Computed values

Compound, Symmetry, Case, Method, Remark, Result
aqueous-phase scission of the silicon–oxygen bond in Si(OSiH3)2F-OSiH3 (a molecular model for SiO2) by NH3, -, "3 further explicit waters, etchant at 1 mol/L, associative path", r2SCAN-D4/SMD//B3LYP-D4, this method missed its lab check, largest free energy barrier at 25 °C measured from the reactants or any preceding minimum 67.0 kJ/mol; log10 of the per-bond transition state theory rate in s⁻¹ at 25 °C in 1 M etchant 1.0
[Co(H2O2)(O2)(H2O)4]+ in aqueous media, -, "octahedral, quintet, ligand bound by 1 O and 1 OH, protonated at O and coordinated O; ligand, in any protonation state: peroxide", B3LYP-D4/C-PCM with 12 explicit outer waters, "a ligand is largely a radical, so the oxidation state is only formal", average Co–O(ligand) bond length 2.099 Å; mean bond length from Co to the ligand's OH 2.163 Å; mean Co–O(aqua) distance 2.126 Å; total number of HBs donated to the outer solvating waters 8; number of hydrogen bonds donated to the solute by outer-shell water molecules 4
surface reaction CpH_ads → Cp_ads + H_ads on TaSi2(10-12) with Si termination, -, -, harmonic transition-state theory on RPBE//rev-vdW-DF2, a much lower path may exist, "lg(k_fwd/s⁻¹) at 200 °C 4.7; lg(k_fwd/s⁻¹) at 300 °C 6.3; lg(k_fwd/s⁻¹) at 400 °C 7.5; log₁₀(k_−1/s⁻¹), reverse step, per site with θ = 1 for each reacting adsorbate, T = 300 °C 5.0; reactive sticking coefficient at 300 °C (log10) -11.2"
gaseous CClBr2, -, name: dibromochloromethyl radical, binary-encounter-Bethe (BEB) theory on Hartree-Fock orbitals with an ωB97M-V threshold, not checked against measurements, total ionisation cross section σ_ion for 70 eV electrons 12.3 Å²; total ionisation cross section σ_ion for 100 eV electrons 11.7 Å²; total ionisation cross section σ_ion for 200 eV electrons 8.96 Å²; total ionisation cross section σ_ion for 500 eV electrons 5.09 Å²; total ionisation cross section σ_ion for 1000 eV electrons 3.05 Å²
hydrogenated a-SiCN containing 39 atom % H (Si36N22C28H54 supercell), -, "reaction Si-C + HF → Si-F + H-C of one molecule with one Si-C bond, at the bond with the lowest transition state found", r2SCAN on r2SCAN+rVV10 geometries, "barely checked against measurements; the glass is a bond-switching model; probably about 0.2 eV too low, to judge by coupled cluster on molecules", reaction barrier measured from the molecule's most stable state beside the bond 0.57 eV
gas-phase reaction Ru(MeCp)(dmpd) + H2 → Ru(dmpd)H + MeCpH, -, "dmpd: 2,4-dimethylpentadienyl", transition-state theory on ωB97M-V//PBE0-D3(BJ), not checked against measurements; the saddle lies below the separated products; oxidative addition wasn't searched, "log10(k′/s⁻¹), with k′ the pseudo-first-order rate constant at 100 Pa co-reactant and 200 °C -21.9; log10(k′/s⁻¹), with k′ the pseudo-first-order rate constant at 100 Pa co-reactant and 300 °C -16.3; log10(k′/s⁻¹), with k′ the pseudo-first-order rate constant at 100 Pa co-reactant and 400 °C -12.3"
In2 Ni3 S2, R-3m, r2SCAN structure, r2SCAN + Boltzmann transport with a constant mean free path, "this method missed its lab check; the bands' parts of the mean Hall coefficient nearly cancel, so unequal scattering could change even its sign; so anisotropic that a polycrystal's value can lie far from the mean", "low-field Hall coefficient R_0 for H ∥ a at T = 295 K -1.92 ×10⁻¹⁰ m³/C; weak-field ordinary Hall constant at 295 K for a c-axis field (positive if hole-like) 3.01 ×10⁻¹⁰ m³/C; orientation-averaged normal Hall coefficient at 295 K (low field, negative for n-type conduction) -0.275 ×10⁻¹⁰ m³/C"
missing O atom at the (010) 180° domain wall of ferroelectric orthorhombic Hf0.5Zr0.5O2 (space group Pca2₁), -, "with the tetragonal pattern reversed and the polar layers in register, which is locally Pbca, cations ordered in planes that alternate along c, charge 0, defect at (0.25, 0.25, 0.25) of the non-polar parent's cell, 4-fold O site, one defect per 53 Å² of wall", r2SCAN+rVV10, not checked against measurements, "E_bind (defect–wall, positive when attractive) 0.002 eV; energy difference between the two domains (absolute value) 0.026 eV"
isolated slab with 6 metal-atom layers built from bulk ferroelectric Pca21 ZrO2 in the (001) orientation, -, "polar axis c, with 1 NH3 taken up on each face per 27 Å² cell, faces named by its polarization as cut", r2SCAN on r2SCAN+rVV10 geometries, "not checked against measurements; the film left that phase as it relaxed, and what it became depends on the search; sensitive to the arrangement of H", E_vac at the face with positive polarisation charge referenced to E_vac at the face with negative polarisation charge 0.00 eV
P substituting for one Ni atom 5.2 Å beneath the (100) surface of ferromagnetic Ni, -, -, RPBE on rescaled rev-vdW-DF2 geometries, the same calculation in rev-vdW-DF2 missed its lab check on pure metals, "ΔE for host + PH3(g) → host with P replacing one Ni + 3/2 H2(g) + Ni(s, ferromagnetic) -0.71 eV"
amorphous Ga-Zn-O with Ga:Zn = 2:1, -, "Zn atom (bonded to 4 O and 1 H; to 5 O without the defect; 1.81 Å from the defect) at interstitial H (charge -1; as H on metal; nearest metals Zn at 1.7 Å, Zn at 1.8 Å, Zn at 1.9 Å, Ga at 3.1 Å and Ga at 3.5 Å)", r²SCAN, such values missed their lab check; a learned potential made the glass; usually not the lowest form at this charge; includes a lasting rearrangement of the glass, ⁶⁷Zn NMR quadrupolar coupling parameter C_Q -14.6 MHz; quadrupolar asymmetry 0.17
amorphous TiO2 with 4.1×10¹⁴ OH/cm², -, "reaction O-H* + Ru(EtCp)(NC4H4) → O-Ru(NC4H4)* + EtCpH (Ru(EtCp)(NC4H4) = (ethylcyclopentadienyl)(pyrrolyl)ruthenium), 1.46 nm² cell", r2SCAN+rVV10, not checked against measurements; one patch of a glass that a learned potential made, energy of the adsorbed products relative to the separated reactants -0.08 eV
amorphous In-Zn-O with In:Zn = 1:1, -, "O atom (of a hydroxyl; neighbours Zn at 2.06 Å (which has 4 O), In at 2.30 Å (6 O), In at 2.37 Å (6 O); H at 0.970 Å; 0.97 Å from the defect) at interstitial H (charge -1; as a hydroxyl; nearest metals Zn at 2.7 Å, In at 2.7 Å, In at 2.8 Å, Zn at 2.8 Å and In at 3.0 Å)", r2SCAN ΔSCF, "a learned potential made the glass; it may ionize in a larger cell; metals trap two of the electrons, and in HSE06 such forms are almost never as stable as charge +1; includes a lasting rearrangement of the glass; without the cell's charged background, about 0.2 eV higher per unit of positive charge", ΔE_B(O 1s) with respect to the pristine-film O average 1.48 eV
the aqueous cleavage of the Si-O bond of Si(OH)3-OSiH3 (a cluster model of SiO2) by HF2⁻, -, "2 further explicit waters, etchant at 1 mol/L, associative path", ωB97M-V/C-PCM//B3LYP-D4, this method missed its lab check, "Gibbs free energy of the reactant complex relative to the separated reactants at 25 °C -0.9 kJ/mol; Gibbs energy of activation Δ‡G for TS1 measured from the isolated reactants (formation of the Si-F bond, 25 °C) 39.8 kJ/mol; ΔG for forming the first intermediate, an adduct, from the separate reactants at 25 °C 22.4 kJ/mol; TS2 free energy referenced to the free reactants (H-transfer step, T = 25 °C) 33.7 kJ/mol; relative free energy at 25 °C of the adduct formed as the second intermediate, with the sum of the isolated reactants set to zero 34.9 kJ/mol; free energy at 25 °C of the third activated complex (cleavage of the Si-O bond) with the separated reactants taken as zero 38.8 kJ/mol"
densified form of amorphous SiO2, -, one H2 molecule, rev-vdW-DF2 on r2SCAN+rVV10 geometries, not checked against measurements; the glass is a bond-switching model, "median percolation barrier for permeation through 5 glass cells, each measured from the free gas 0.78 eV; 5-cell median of the bottleneck energy on the easiest diffusion path through the glass, relative to the most stable site 0.85 eV"
interstitial N at the coincidence interface of tetragonal MoSi2(110) with N-terminated wurtzite AlN(000-1), -, "one solute atom per 0.71 nm², matched at 4:9 surface cells, rotated by 0.1°, AlN strained by -2.8% and -3.1%", RPBE, "the same calculation in r2SCAN missed its lab check; an idealized interface, with no sites tried inside the AlN; the conductor would break within itself first; the fracture surfaces are metastable", "Rice-Wang change in work of separation per solute atom, solute on the MoSi2 fracture surface (negative if embrittling) -0.07 eV"